DFT results

SrGa2P2 in P63/mmc; optPBE-vdW; hole mass (harmonic mean over directions): 0.093 m_e